Simulation summary

When an O atom (bonded to 1 In, 1 Ga and 1 Zn; 3.52 Å from the defect) at an O vacancy with one H 2.3 Å away (charge -1; as H on metal; the missing O was bonded to 2 In and 1 Ga; the metals nearest to the vacant site are Ga at 1.4 Å, In at 1.8 Å, In at 2.2 Å, Ga at 3.3 Å and Zn at 3.5 Å) in amorphous phase of InGaZnO4 (3 K/ps quench) is calculated with r2SCAN (remark: not checked against measurements; a learned potential made the glass; metals trap two of the electrons, and in HSE06 such forms are almost never as stable as charge +1; without the cell's charged background, about 0.2 eV higher per unit of positive charge; with the core hole its sign may differ), the O 1s XPS binding energy shift (initial-state approximation) referenced to the mean of all O sites in the defect-free film is -0.27 eV and the initial-state O 1s core-level shift (CLS) from the same atom's binding energy in the pristine structure is 0.05 eV.
When an O atom (bonded to 2 In and 1 Ga at 1.85 to 2.32 Å) in amorphous In-Ga-O with In:Ga = 2:1 (defect-free, melt-quenched sample 4) is calculated with HSE06 on r²SCAN geometries (remark: such values missed their lab check; a learned potential made the glass), the C_Q (e²qQ/h) of ¹⁷O is 5.02 MHz.
We ran r²SCAN ΔSCF on r²SCAN+rVV10 geometries on a surface Ga atom (bonded to 3 N, and to C of the adsorbate; 0.1 Å above the adsorbate-free surface's top heavy atom; one of 2 alike) beside intact adsorbed hexafluorobutadiene on clean (10-10)-oriented GaN surface (adsorbed at a surface density of 1.01 × 10¹⁴ per cm²) (remark: its lab check passed, but had no case like this; its calibration, in a metal, may not carry over) and found that its Ga 2p3/2 binding energy (referenced to the vacuum level of the adsorbate-free surface, calibrated to one measured line) is 1121.84 eV.
When the band of the O-H stretch of hydrogen-bonded OH bonded to Si (the 2nd highest in wavenumber of 3 such; one mode per cell) at the reacting site after the step O-H* + SiMe3(OMe) → O-SiMe2(OMe)* + CH4 on amorphous SiO2 with 4.1 OH per nm² (1.5 nm² cell) is calculated with r²SCAN+rVV10 (remark: such values missed their lab check in r2SCAN+rVV10; one small patch, and a learned potential made the glass; the product may have lower forms; rough for a hydrogen-bonded group), the anharmonic wavenumber estimated from a Morse potential is 3112 cm⁻¹.
When a self-supporting film (orientation (0001), thickness 1.3 nm) of TaN (tantalum nitride) in P-6m2 (9 atomic layers thick, Ta-terminated top and bottom, top side covered with 6.7 ordered F adatoms per nm², current in the [1-100] direction at 300 K) is calculated with RPBE on rescaled r²SCAN geometries (remark: not checked against measurements; a slightly lower magnetic state may exist), the ballistic conductance per width G/W at -0.2 eV relative to the Fermi level is 6.86 G₀/nm, the ballistic conductance per width G/W at -0.1 eV relative to the Fermi level is 6.03 G₀/nm, the ballistic conductance per width G/W at +0.1 eV relative to the Fermi level is 4.52 G₀/nm and the ballistic conductance per width G/W at +0.2 eV relative to the Fermi level is 3.58 G₀/nm.
We ran HSE06 on a C–F defect pair (C(Si)–F(C)) in 4H-silicon carbide (4H polytype, charge 0, spin 1/2, on the hexagonal site of Si and the quasi-cubic site of C, about Cs symmetry, nucleus: C with 1 C at 1.57 Å and 3 Si at 1.90 to 1.95 Å, 1.57 Å from the atom with the most spin, mean of 2 alike) and found that its smallest-magnitude principal value of the ¹³C hyperfine tensor is -15.4 MHz, its ¹³C hyperfine tensor eigenvalue with the second-largest absolute value is -19.9 MHz, its A(¹³C) principal value (largest in magnitude) is -21.9 MHz and its core contribution to A_iso(¹³C) is 1.06 MHz.
When the reaction Al* + 3 F* + DME(g) → Al vacancy + AlF3(DME)(g) (DME = 1,2-dimethoxyethane) at a top Al atom (originally bonded to 3 F and 3 O) on fluorinated α-Al2O3(0001), θ(F) = 10.2 nm⁻² (reconstructed surface, 1.37 nm² cell) is calculated with rev-vdW-DF2//r²SCAN+rVV10 (remark: not checked against measurements; the surface has many rebuilt forms, and lower ones may exist), the overall reaction energy per removed atom is 2.60 eV.
We ran HSE06-D3//r²SCAN+rVV10 on CH4 on the clean SrO-terminated tetragonal SrTiO3(001) surface (molecular adsorbate, areal density 0.83 nm⁻²) (remark: the real surface's reconstruction is left out) and found that its E_ads (negative for stable adsorption) is -0.29 eV.
When the coherent twin boundary on (111) in AlSb in F-43m (a rotation twin, repeated every 36 Å) is calculated with TASK on r²SCAN geometries (remark: not checked against measurements; a shift away from the gap comes only from the repetition), the theoretical decrease in band gap is -0.012 eV, the valence band maximum relative to that of the perfect crystal is 0.012 eV and the CBM shift relative to the perfect crystal is 0.024 eV.
When Pca21-phase Hf0.5Zr0.5O2 doped with 12.5% La and 6.25% Ti (cation-site basis) and containing 3.12% compensating O vacancies (O-site basis) (fully relaxed Hf13Zr13La4Ti2O62 supercell, one special quasi-random structure) is calculated with LDA (remark: the polar phase is strongly distorted), the ⟨ε^S⟩, static relative permittivity is 26.3, the low-frequency dielectric constant along [100], the long axis, at constant strain is 22.4, the low-frequency dielectric constant along [010], clamped cell is 26.2 and the εcc(0) at fixed strain, c being the polar axis is 30.1.
We ran PBEsol ΔSCF on r²SCAN+rVV10 geometries on a Cl atom (in Cl3HMoO; bonded to Mo, and to Hf of the surface; one of 2 alike) of the adsorbed product of the step O-MoCl4* + H2O → O-MoCl3(OH)* + HCl (earlier: MoCl5 binds at O-H and loses Cl as HCl) on hydroxylated m-HfO2(-111) slab with 2.3 singly coordinated and 2.3 bridge-bonded OH groups per nm² of surface (adsorbed at a surface density of 0.76 × 10¹⁴ per cm²) (remark: its lab check passed, but had no case like this; the product may have lower forms) and found that its Cl 2p3/2 binding energy (referenced to the vacuum level of the adsorbate-free surface, calibrated to one measured line) is 204.04 eV.
We ran r²SCAN on HSE06 geometries on a N–O defect pair (N(Ge)–O(i)) in Ge (germanium) (q=0, S=1/2, approx. C1, expt. lattice) and found that its integrated spin density summed over all Ge sites is 0.89 electrons, its integrated spin density summed over all N sites is 0.10 electrons and its integrated spin density summed over all O sites is 0.01 electrons.
We ran optB88-vdW//rev-vdW-DF2 on SiH3SiH2 on Mo(321) with 3.6 preadsorbed N(CH3)2 per nm² (1.11 nm² of surface per periodic cell) (remark: the same calculation in rev-vdW-DF2 missed its lab check on clean surfaces; an adsorbed state may be short-lived; an adsorbate has partly split) and found that its adsorption energy penalty vs. the clean surface (positive = weaker binding) is 2.40 eV.
We ran ωB97X-D3(BJ) on gaseous OsO3(OH)F and found that its permanent electric dipole moment (μ) is 0.75 D.
We ran r²SCAN-D4/SMD//B3LYP-D4 on aqueous-phase scission of the silicon–germanium bond in Si(GeH3)(OH)2-GeH3 (a molecular model for SiGe) by the OH⁻ ion (plus 4 explicit H2O, etchant conc. 1 M, proceeding associatively) (remark: this method missed its lab check; in ωB97M-V/SMD it lies below a neighboring minimum, so is no barrier from that side) and found that its relative free energy of TS2 at 25 °C (Si-Ge cleavage, separated reactants taken as zero) is 1.3 kJ/mol.
When gaseous PMe2(tBu) (name: (tert-butyl)dimethylphosphine) is calculated with binary-encounter-Bethe (BEB) theory on Hartree-Fock orbitals with an ωB97M-V threshold (remark: not checked against measurements), the peak position of the electron-impact ionization cross section is 72 eV.
We ran finite-field PBEsol on those unreacted Si-H bonds that were held in place (4 per cell) around the step Si-H* + Mo(NtBu)2(NMe2)2 → Si-Mo(NtBu)2(NMe2)* + HNMe2 on Si(100)-(2×1), with one H on each dimer atom (1.2 nm² cell) (remark: not checked against measurements; the product may have lower forms; each bond is taken as a local mode) and found that its post-reaction IR intensity summed over their stretching modes, with the field perpendicular to the surface is 34 km/mol.
When a free-standing 1.18 nm thick (001) film of W2N in I41/amd (18 atomic layers, both faces W-terminated and cut 0.14 Å above the next N layer, 300 K, current along the more conductive in-plane <100> axis) is calculated with RPBE on rescaled r²SCAN geometries (remark: not checked against measurements), the ballistic conductance per width G/W at -0.2 eV relative to the Fermi level is 11.0 G₀/nm, the ballistic conductance per width G/W at -0.1 eV relative to the Fermi level is 12.6 G₀/nm, the ballistic conductance per width G/W at +0.1 eV relative to the Fermi level is 12.1 G₀/nm and the ballistic conductance per width G/W at +0.2 eV relative to the Fermi level is 11.7 G₀/nm.
When the step edge parallel to [011] between (100) terraces of Pt (platinum) in Fm-3m (non-reconstructed (5 -1 1) vicinal slab, 1 ML step height, 6.9 Å terrace width) is calculated with RPBE on rescaled PBEsol geometries (remark: such dipoles came out smaller than the few measured ones), the step dipole moment per repeat unit (positive when it reduces the work function) is 0.005 D.
We ran LAK on r²SCAN geometries on an In atom (bonded to 6 O; 3.33 Å from the defect) at interstitial H (charge -1; as H on metal; nearest metals In at 1.8 Å, Ga at 1.9 Å, Zn at 2.5 Å, Zn at 3.2 Å and In at 3.3 Å) in a-In–Ga–Zn–O with cation ratio In:Ga:Zn = 2:1:3 (remark: such values missed their lab check, which had only other elements; a learned potential made the glass; usually not the lowest form at this charge; includes a lasting rearrangement of the glass) and found that its indium-115 quadrupolar coupling C_Q is -190 MHz.
We ran rev-vdW-DF2 on Al(CH3)2(ads) on (Al,Ir)-terminated IrAl(110) with F preadsorbed at 9.8 nm⁻² (1.02 nm² of surface per periodic cell) (remark: the surface itself rearranges; an adsorbed state may be short-lived; the layer has a lower arrangement that the search missed; the search may have missed a lower arrangement of the layer; may include a further rebuilding of the surface) and found that its longest Al-C bond length in the adsorbate is 1.95 angstrom and its d_C–H of the adsorbed species is 1.10 angstrom.
We ran HSE06 on an Al–F defect pair (Al(Hf)–F(O)) in ordered Hf0.5Zr0.5O2 in Pc (polar orthorhombic phase, Hf and Zr in alternate (001) planes, charge -1, spin 1/2, on the O site with 2 Hf and 1 Zr at a mean 2.11 Å, about C1 symmetry, nucleus: Zr with 7 O at 2.07 to 2.26 Å, 3.52 Å from the atom with the most spin) (remark: hardly checked against measurements for such a metal; much of the isotropic part may be the PAW potential's error; the isotropic part is numerically unsure by about 3 MHz; the orbital term is left out, and may be large; the isotropic part lacks core polarization) and found that its zirconium-91 principal hyperfine coupling (smallest in magnitude) is -14.9 MHz, its A(⁹¹Zr) principal value (middle in magnitude) is -18.0 MHz and its A(⁹¹Zr) principal value (largest in magnitude) is -19.1 MHz.
When the gas-phase reaction of TiCl4 with CH3C(O)OH to form Ti(CH3C(O)O)Cl3 by proton transfer and HCl elimination is calculated with PBE0-D3(BJ) on a saddle from the learned potential OrbMol-v2 (remark: not checked against measurements; DFT didn't confirm this saddle), the electronic energy of the singlet transition state relative to the separated reactants is 6.7 kJ/mol.
We ran r²SCAN+rVV10 on the short-circuited Rh/o-Hf0.5Zr0.5O2/Rh heterostructure (polar Pca2_1 phase, all layers (111)-oriented) (6 cation planes thick, ordered alloy, fcc Rh strained to fit the film, abrupt single-domain model, polarization counted from cubic fluorite, with 1/2 N added for each outermost cation at its top interface, polarized toward the top interface, at the interface that the polarization points toward) (remark: not checked against measurements) and found that its interplanar distance from the film's interfacial cation layer to the nearest electrode plane is 2.88 angstrom, its intralayer buckling of the electrode's 1st layer is 0.24 angstrom, its Bader charge summed over the near half of the electrode, per interface area is 2.55 e/nm², its mean QTAIM charge of the outermost N atoms in the film is -1.00 e, its mean QTAIM charge of the outermost O atoms in the film is -1.26 e and its z(outermost N) − z(outermost cations) in the film (z pointing outward) is 1.75 angstrom.
We ran PBEsol ΔSCF on r²SCAN+rVV10 geometries on a C atom (in C2H5; bonded to 2 H and C, and to Ga of the surface) of reacted AlEt3 (split into C4H10Al (on Ga and O) and C2H5 (on Ga)) on β-Ga2O3 (010) surface without adsorbates (adsorbed at a surface density of 0.73 × 10¹⁴ per cm²) (remark: not checked against measurements; the surface is metastable, as it has a lower form; other products may be lower) and found that its XPS chemical shift of C 1s with respect to C bound to 2 H, C and Al in gaseous triethylaluminium is 0.02 eV.
We ran LDA on an antiparallel bilayer of WGe2N4 sliding from AbBcBbA BaAcAaB to AbBcBbA CbBaBbC stacking (sites labeled bottom to top, uppercase for anions and lowercase for cations) (remark: not checked against measurements) and found that its in-plane lattice parameter a constrained to the monolayer value is 2.982 angstrom, its sliding barrier (out of AbBcBbA BaAcAaB stacking) is 48.61 meV per unit cell, its sliding barrier per area (out of AbBcBbA BaAcAaB stacking) is 6.310 meV/Å², its sliding barrier (out of AbBcBbA CbBaBbC stacking) is 0.60 meV per unit cell and its peak interlayer shear stress (out of AbBcBbA BaAcAaB stacking) is 1304 MPa.
We ran HSE06 on oxygen vacancy near the interface of (0001)-oriented GaN with Al2SiO5 (0.8 Å into the amorphous Al2SiO5 from interface 1, the Ga face, (0001), of GaN against Al2SiO5, total charge 0, reaction: the O vacancy + H2 → 2 H on its cations) (remark: one path at one site in one model; the reactants have a lower arrangement; not checked against measurements) and found that its energy change from the isolated neutral site and gaseous H2 to the initial state is 1.02 eV.
We ran rev-vdW-DF2 on substitutional Ru at the Ti site 5.1 Å below the Si/Ti-terminated Ti5Si3(0001) surface and found that its shortest d(Ru–Ti) is 3.02 angstrom.
When gaseous Mo(OH)4 (name: tetrahydroxomolybdenum) is calculated with G0W0@ωB97X-D3(BJ)//ωB97X-D3(BJ) (remark: not checked against measurements), the ionisation energy of occupied level 7, counted from the highest, degenerate levels grouped is 13.1 eV, the ionisation energy of occupied level 8, counted from the highest, degenerate levels grouped is 13.3 eV, the ionisation energy of occupied level 9, counted from the highest, degenerate levels grouped is 13.7 eV, the ionisation energy of occupied level 10, counted from the highest, degenerate levels grouped is 16.1 eV, the ionisation energy of occupied level 11, counted from the highest, degenerate levels grouped is 16.8 eV and the ionisation energy of occupied level 12, counted from the highest, degenerate levels grouped is 17.1 eV.
When a Be–vacancy defect pair (Be(Ga)–V(As)) in CuAu-I ordered In0.5Ga0.5As (In and Ga in alternate (001) planes (the real alloy is mostly random), charge +2, atom: In with 3 As at 2.57 to 2.58 Å, 3.1 Å from the defect) is calculated with r²SCAN ΔSCF (remark: such values missed their lab check, which had only other elements; one k-point can split like atoms by about 0.3 eV; less sure, as charge may have moved towards the hole), the In 3d core-level shift relative to the perfect crystal is 0.97 eV and the ΔEB(In 3d) due to final-state effects (vs. the pristine host) is -0.02 eV.
We ran r²SCAN+rVV10 on the band of the antisymmetric N-H stretch of NH2 bonded to Si (one mode per cell) at the reacting site before the step N-HfCl3* + N2H4 → N-HfCl2(NHNH2)* + HCl (earlier: HfCl4 binds at N-H and loses Cl as HCl) on β-Si3N4(0001) covered with NH2 (6.0 nm⁻²) and NH (6.0 nm⁻²) (cell covering 1.5 square nanometres) and found that its ⟨d⟩ of the stretching bonds is 1.008 angstrom and its k∥ (Cartesian, interatomic, along the bond) is 43.1 eV/Å².
We ran r²SCAN-D4//ωB97X-D3(BJ) on the gas-phase insertion Sn(CH3)4 + SiHCl → Sn(SiHClCH3)(CH3)3 (remark: the same calculation in ωB97M-V missed its lab check on activation energies) and found that its Δ‡H at 298 K (singlet PES, referenced to separated reactants) is -8.6 kJ/mol.